Calculated properties

Task: estimate the r2SCAN+D4 result for stibnite-type BiSbSe₃.
Answer: elongation of the Wulff shape 1.13, equilibrium morphology flatness 1.72, relative area of the most exposed facet family in the Wulff construction 33 %, average surface energy of the equilibrium crystal shape 0.29 J m-2, formation energy of a 5 nm nanoparticle -0.284 eV atom⁻¹ and sphericity Ψ of the equilibrium particle shape 0.85

Task: estimate the r2SCAN+rVV10 result for Hg₃CdTe₄ in P4̄3m.
Answer: elongation of the Wulff shape 1, equilibrium morphology flatness 1, average surface energy of the equilibrium crystal shape 0.25 J m-2 and formation energy of a 5 nm nanoparticle -0.178 eV atom⁻¹

Task: estimate the r²SCAN result for Ni13Ga9 in C2/m.
Answer: elongation of the Wulff shape 1, equilibrium morphology flatness 1.012, relative area of the most exposed facet family in the Wulff construction 13 %, average surface energy of the equilibrium crystal shape 1.85 J m-2, formation energy of a 5 nm nanoparticle -0.202 eV atom⁻¹ and sphericity Ψ of the equilibrium particle shape 0.96

Task: estimate the r²SCAN result for Cr₃Ir₇ in C2/m.
Answer: elongation of the Wulff shape 1.02, equilibrium morphology flatness 1.01, average surface energy of the equilibrium crystal shape 2.70 J m-2, formation energy of a 5 nm nanoparticle 0.063 eV atom⁻¹ and sphericity Ψ of the equilibrium particle shape 0.92

Q: What does r²SCAN give for Ta2Sn in I4/mmm?
A: The elongation of the Wulff shape is 1, the equilibrium morphology flatness is 1.013, the relative area of the most exposed facet family in the Wulff construction is 46 %, the average surface energy of the equilibrium crystal shape is 1.80 J m-2, the formation energy of a 5 nm nanoparticle is 0.246 eV atom⁻¹ and the sphericity Ψ of the equilibrium particle shape is 0.91.

Task: estimate the r²SCAN result for Pt₂Cu in Pnma.
Answer: elongation of the Wulff shape 1.07, equilibrium morphology flatness 1.07, relative area of the most exposed facet family in the Wulff construction 33 %, average surface energy of the equilibrium crystal shape 1.75 J m-2, formation energy of a 5 nm nanoparticle 0.074 eV atom⁻¹ and sphericity Ψ of the equilibrium particle shape 0.92

Task: estimate the r²SCAN result for ZrNbN in P4/nmm.
Answer: elongation of the Wulff shape 1, equilibrium morphology flatness 1.05, relative area of the most exposed facet family in the Wulff construction 42 %, average surface energy of the equilibrium crystal shape 1.99 J m-2, formation energy of a 5 nm nanoparticle -1.015 eV atom⁻¹ and sphericity Ψ of the equilibrium particle shape 0.88

Task: estimate the r2SCAN+rVV10 result for Na₃BS₃ in C2/c.
Answer: elongation of the Wulff shape 1.33, equilibrium morphology flatness 1.02, relative area of the most exposed facet family in the Wulff construction 32 %, average surface energy of the equilibrium crystal shape 0.392 J m-2, formation energy of a 5 nm nanoparticle -1.065 eV atom⁻¹ and sphericity Ψ of the equilibrium particle shape 0.91

Q: What does r²SCAN give for Tm₂Co₃Si₅ in C2/c?
A: The elongation of the Wulff shape is 1.15, the equilibrium morphology flatness is 1.059, the relative area of the most exposed facet family in the Wulff construction is 20 %, the average surface energy of the equilibrium crystal shape is 1.76 J m-2, the formation energy of a 5 nm nanoparticle is -0.528 eV atom⁻¹ and the sphericity Ψ of the equilibrium particle shape is 0.94.

Q: What does r²SCAN give for ZrCuP2 in P4/nmm?
A: The elongation of the Wulff shape is 1.1, the equilibrium morphology flatness is 1, the average surface energy of the equilibrium crystal shape is 1.069 J m-2, the formation energy of a 5 nm nanoparticle is -0.721 eV atom⁻¹ and the sphericity Ψ of the equilibrium particle shape is 0.93.

Task: estimate the r²SCAN result for CaZrNi₂As₂ in P6₃/mmc.
Answer: elongation of the Wulff shape 1, equilibrium morphology flatness 1.07, relative area of the most exposed facet family in the Wulff construction 39 %, average surface energy of the equilibrium crystal shape 1.233 J m-2, formation energy of a 5 nm nanoparticle -0.794 eV atom⁻¹ and sphericity Ψ of the equilibrium particle shape 0.96

Task: estimate the r2SCAN+rVV10 result for Sc₂Hg₃In₃ in Pmmm.
Answer: elongation of the Wulff shape 1.01, equilibrium morphology flatness 1.008, relative area of the most exposed facet family in the Wulff construction 40 %, average surface energy of the equilibrium crystal shape 1.06 J m-2, formation energy of a 5 nm nanoparticle -0.206 eV atom⁻¹ and sphericity Ψ of the equilibrium particle shape 0.96